Simulation summary

| Compound | Space group | Method | Remark | Result |
|---|---|---|---|---|
| film of Cmcm HfGe2 (010) on Cmcm MgTi2O5 (001) | - | r2SCAN+rVV10 with HSE06 band edges | this method failed a lab check: a barrier's change between two metals on one substrate | electron barrier 0.587 eV; hole barrier 3.86 eV |
| LiCu3 | I4/mmm | r2SCAN | - | magnetic moment 0.0 μB/atom |
| film of Fm-3m Ag (111) on R-3m RbSmO2 (10-14) | - | r2SCAN+rVV10 with HSE06 band edges | this method failed a lab check: a barrier's change between two metals on one substrate; 4f levels left out | electron barrier 2.46 eV; hole barrier 2.43 eV |
| vertical Mo0.75W0.25Te2/WTe2 heterostructure of monolayers | - | r2SCAN+rVV10 with HSE06 band edges | this method failed a lab check: barrier for holes | hole barrier from the lower sheet into the upper 0.240 eV |
| Fm-3m Ir (111) on a P6_222 NbSi2 (0001) substrate | - | r2SCAN+rVV10 | - | work of separation 5.89 J/m²; shortest distance across 2.37 Å; contact potential 1.49 eV |
| β-In0.5Ga1.5O3/β-Al0.5In0.5GaO3 on β-In0.25Ga1.75O3(−201) | - | a dielectric-dependent hybrid+SOC | this method failed a lab check: barrier for holes | hole barrier from the first layer into the second -0.0756 eV |
| I-42d SiO2 (110)/P6_3mc CdBr2 (0001) [4H polytype] stack, lattice match 2 | - | r2SCAN+rVV10 with HSE06 band edges | - | valence offset (film less substrate) -1.63 eV; conduction offset (film less substrate) 2.31 eV |
| P6_3mc ZnO (10-10)/Pmc2_1 AlGaN2 (010) [wurtzite (10-10)] stack | - | r2SCAN+rVV10 with HSE06 band edges | - | valence offset (film less substrate) -0.410 eV; conduction offset (film less substrate) -2.28 eV |